{"formula": "chalcopyrite AgAlSe₂", "sg": "I4̄2d, tetragonal", "measured": "band gap = 2.55 eV (chalcopyrite)", "xc": "HSE06@PBE", "calculated direct gap E_g,dir [eV]": 2.201}
{"formula": "CsBr", "sg": "Fm-3m", "case": "on the lattice of CsI", "measured": "unstrained CsBr (Pm-3m): band gap = 7.5 eV (mean value)", "xc": "HSE06@PBE", "calculated direct gap E_g,dir [eV]": 5.129}